Computed values

HSE06 gives Be2ZnO3 in No. 36 a calculated E_gap of 5.8 eV.
r²SCAN gives Mg3ZnTe4 in I-42m a volume per atom of 32 Å³ per atom.